1. indium zinc oxide (amorphous, 2 In per 1 Zn), In atom (bonded to 6 O; to 5 O without the defect; 3.80 Å from the defect) at interstitial H (charge +1; as a hydroxyl; nearest metals Zn at 2.3 Å, Zn at 2.4 Å, In at 2.7 Å, Zn at 2.9 Å and In at 2.9 Å): HSE06 on r2SCAN geometries (remark: such values missed their lab check, which had only other elements; a learned potential made the glass) ¹¹⁵In nuclear quadrupole coupling constant (C_Q) 269 MHz